DFT results

At the DFT-PBE level, HfNbIr2O8 [C2/m, #12] ([001] axis strained by +2%, remaining dimensions unchanged) shows an average nearest-neighbor distance ⟨d_NN⟩ of 2.031 Å, a smallest first-neighbour distance of oxygen of 2.008 Å and a longest O–neighbour distance in the first coordination sphere of 2.117 Å.
According to DFT-PBEsol, BaHf2O5 [C2/m, #12] (keeping the BaTi2O5 lattice) has an average nearest-neighbor distance ⟨d_NN⟩ of 2.014 Å and a mean first-shell distance ⟨R⟩ for the Hf site of 2.006 Å.
According to DFT (LDA), Li2FeNi3O8 [R-3m] (+2.25% biaxial strain in the (0001) plane, other dimensions held) has an average nearest-neighbor distance ⟨d_NN⟩ of 1.889 Å, a smallest first-neighbour distance of oxygen of 1.872 Å and a longest O–neighbour distance in the first coordination sphere of 1.963 Å.
At the rev-vdW-DF2 level, B6N5P [Cm, #8] ((001) in-plane biaxial strain of +1.6%, no out-of-plane cell relaxation) shows an average nearest-neighbor distance ⟨d_NN⟩ of 1.494 Å, a smallest first-neighbour distance of boron of 1.424 Å and a longest B–neighbour distance in the first coordination sphere of 1.503 Å.
According to DFT-PBEsol, Pb2GeSi5 [Cm, #8] (keeping the Sn2GeSi5 lattice) has an average nearest-neighbor distance ⟨d_NN⟩ of 2.433 Å and a Pb-site bond length averaged over the 4 nearest neighbours of 2.655 Å.
According to DFT (LDA), AlNbO4 [Cmmm, #65] ([001] axis strained by +3%, remaining dimensions unchanged) has an average nearest-neighbor distance ⟨d_NN⟩ of 1.943 Å, a smallest first-neighbour distance of niobium of 1.954 Å and a longest Nb–neighbour distance in the first coordination sphere of 1.997 Å.
At the DFT-PBEsol level, Pb2SeTe [R-3m, #166] ((0001) in-plane biaxial strain of +2%, no out-of-plane cell relaxation) shows an average nearest-neighbor distance ⟨d_NN⟩ of 3.145 Å, a smallest first-neighbour distance of lead of 3.110 Å and a longest Pb–neighbour distance in the first coordination sphere of 3.248 Å.
According to DFT-PBEsol, CuAu-ordered GaAlN2 [P-4m2, #115] ([001] axis strained by -3%, remaining dimensions unchanged) has an average nearest-neighbor distance ⟨d_NN⟩ of 1.890 Å, a smallest first-neighbour distance of nitrogen of 1.876 Å and a longest N–neighbour distance in the first coordination sphere of 1.929 Å.
According to DFT-PBEsol, HfZr3O8 [P-4m2] (+5.4% shear strain between [110] and [001]) has an average nearest-neighbor distance ⟨d_NN⟩ of 2.066 Å, a smallest first-neighbour distance of hafnium of 2.056 Å and a longest Hf–neighbour distance in the first coordination sphere of 2.071 Å.
According to DFT-PBE, CdZnO2 [Cm, #8] ((001) in-plane biaxial strain of +1.5%, no out-of-plane cell relaxation) has an average nearest-neighbor distance ⟨d_NN⟩ of 2.090 Å, a smallest first-neighbour distance of oxygen of 2.022 Å and a longest O–neighbour distance in the first coordination sphere of 2.286 Å.
According to DFT-PBE, a sheet of GaSe (+1% uniaxial strain along a shortest lattice vector, other dimensions held) has an average nearest-neighbor distance ⟨d_NN⟩ of 2.484 Å, an out-of-plane distance between the outermost atoms of 4.805 Å, a smallest first-neighbour distance of gallium of 2.470 Å and a longest Ga–neighbour distance in the first coordination sphere of 2.504 Å.
According to DFT-PBE, Ti3Hf2C2N3 [I4/mmm, #139] ((001) in-plane biaxial strain of +2.4%, no out-of-plane cell relaxation) has an average nearest-neighbor distance ⟨d_NN⟩ of 2.128 Å, a smallest first-neighbour distance of carbon of 2.162 Å and a longest C–neighbour distance in the first coordination sphere of 2.391 Å.